## diamond cubic Si in Fd-3m, Au on Si's site next to Sn on Si's site, charge 0, spin 1/2, about Cs symmetry, nucleus: Au with 3 Si at 2.36 to 2.40 Å and 1 Sn at 2.67 Å, part of the defect, 2.4 Å from the atom with the most spin
hybrid DFT (HSE06) results
remark: transition-metal guests' couplings missed their lab check; the orbital term is left out, and may be large
¹⁹⁷Au isotropic hyperfine coupling constant: -31.1 MHz
¹⁹⁷Au anisotropic hyperfine coupling b (A∥ = a + 2b): 19.6 MHz